| Compound | Symmetry | System | Functional | Remark | Result |
|---|---|---|---|---|---|
| β-gallia | C2/m | vacancy on O's site, 3-fold O site (2 Ga_oct neighbors), q = +2, no phonon-carrier scattering, n_def = 1e20 cm⁻³, isotropic average | HSE06 (partly with r²SCAN force constants) + T-matrix and Boltzmann transport | the same calculation in r2SCAN missed its lab check on dopants that give free carriers; the defect's scattering is probably a little low; a lower structure may have been missed; this charge state may not be the stable one | lattice thermal conductivity κ_L at 300 K for a boundary mean free path of 20 nm 4.52 W/m·K; lattice thermal conductivity κ_L at 300 K for a boundary mean free path of 100 nm 6.56 W/m·K; lattice thermal conductivity κ_L at 300 K for a boundary mean free path of 1000 nm 9.40 W/m·K |
| WCoP | Pnma | r2SCAN cell and atomic positions, with c > a > b | DFT-PBEsol | - | (ρ₀λ)_a, constant mean free path 40.4 ×10⁻¹⁶ Ω m²; ρλ along the b axis at constant λ 14.7 ×10⁻¹⁶ Ω m²; ρ₀λ product along c (constant mean free path approximation) 19.9 ×10⁻¹⁶ Ω m²; ρλ (constant λ, from direction-averaged σ) 20.9 ×10⁻¹⁶ Ω m² |
| appearance of Cl⁺ from gaseous WH2Cl2 under electron impact (co-products: WH2Cl + 2 e⁻) | - | - | PBE0-D3(BJ)//ωB97X-D3(BJ) | not checked against measurements | thermochemical threshold at 0 K 17.41 eV |
| aqueous half-reaction [Ti(H2O)7]⁴⁺ + e⁻ ⇌ [Ti(H2O)6]³⁺ + H2O | - | - | ωB97M-V/SMD//B3LYP-D4 with no outer waters and a literature proton hydration energy | this method missed its lab check; the method's mean absolute error on like measurements is 0.49 V | standard reduction potential E° versus the standard hydrogen electrode 2.55 V |
| H_i near the SiO2/Si0.5Ge0.5(001) interface, Si0.5Ge0.5 strained to Si | - | 2.1 Å into the Si0.5Ge0.5 from interface 1, bonded to 2 Si at charge +1, bonded to 1 Si at charge -1, Fermi level at the VBM of Si0.5Ge0.5, against H2 molecules | DFT-HSE06 | one site in one model; not checked against measurements | formation energy for a defect charge of +1 0.98 eV |
| surface reaction CH3CHCH2* → CH3CCH2* + H* on the Al-terminated γ-TiAl(110) surface | - | - | RPBE//rev-vdW-DF2 | not checked against measurements | reaction energy E_rxn, non-interacting separate adsorbates 0.21 eV |
| In-Ga-Zn oxide (amorphous, 5:1:6 metal atomic ratio) | - | O atom (bonded to 1 In and 3 Zn at 1.97 to 2.18 Å), no defects, quench #2 | r²SCAN with semicore states | such values missed their lab check; a learned potential made the glass | ¹⁷O NMR quadrupolar coupling parameter C_Q 1.39 MHz |
| wurtzite-structure AlN containing 16.7 at.% calcium and 16.7 at.% silicon relative to total cations | - | zero stress, single Al32Ca8Si8N48 SQS, monodomain state | DFT-r2SCAN | the same calculation in r2SCAN+rVV10 missed its lab check | piezoelectric charge coefficient (d31) -2.3 pm/V; piezoelectric charge coefficient (d15) -3.7 pm/V |
| amorphous SiO2 with 4.1 OH/nm² | - | bis(cyclopentadienyl)ruthenium adsorbed on a full inhibitor layer of (dimethylamino)trimethylsilane (bound by SiMe3(NMe2) + H* → SiC3H9* + C2H7N; 2.8 per nm²), less one molecule per cell,, 1.45 nm² periodic slab model | r²SCAN+rVV10 | not checked against measurements; one patch of a glass that a learned potential made; the slab has a lower form | adsorption energy for molecular (undissociated) adsorption, negative if favourable -0.69 eV |
| Al3Sc (L12, Cu3Au structure type), Σ5 (210)[001] symmetric tilt GB, W on Sc site | - | solute coverage of one atom per 1.12 nm² | RPBE | not checked against measurements | Rice-Wang ΔW_sep per solute, most favorable free-surface site on either side of the fracture (< 0 embrittling) -0.25 eV |
| intact In–O bond near the amorphous Al2O3/amorphous In3GaZn2O8 interface | - | 3.3 Å into the amorphous In3GaZn2O8 from interface 2, total charge 0, reaction: among the atoms of In-O + HF, a step that breaks Zn-O and O-H and forms Zn-O, Zn-O and O-H | DFT-HSE06 | one path at one site in one model; not checked against measurements | energy of the initial state with respect to the neutral site plus free HF -0.65 eV; energy change from the isolated neutral site and gaseous HF to the final state -0.94 eV |
| appearance of Cl⁺ from gaseous AlF2Cl under electron impact (co-products: AlF2 + 2 e⁻) | - | - | r²SCAN-D4//ωB97X-D3(BJ) | not checked against measurements | thermochemical threshold at 0 K 17.93 eV |